DFT results

Q: What does optPBE-vdW give for Zn2MgLa (Amm2)?
A: The formation enthalpy is -0.23 eV per atom.

Task: estimate the DFT (r2SCAN) result for VGdO4 (P4/nbm) (-1% uniaxial strain along [110]).
Answer: calculated Eg 2.53 eV